| compound | case | theory | remark | +2/+1 trap level above the In₀.₅Ga₀.₅As valence band edge [eV] | E_CBM(In₀.₅Ga₀.₅As) − ε(+2/+1) [eV] | (+2/+1) charge transition level above the VBM of amorphous Al₂O₃ [eV] | E_C − E_t (+2/+1, a-Al₂O₃) [eV] |
|---|---|---|---|---|---|---|---|
| an O vacancy near the interface of Al2O3 on cation-terminated In0.5Ga0.5As(001) | 0.8 Å into the amorphous Al2O3 from interface 2, the lower cation-terminated (001) face of In0.5Ga0.5As against Al2O3, at a site bonded to 1 Al + 1 Ga + 1 In | HSE06 | one site in one model; a metastable level; includes a wider rearrangement of the stack; a lower structure may be missing; this method missed its lab check | 0.36 | 0.16 | 2.32 | 3.12 |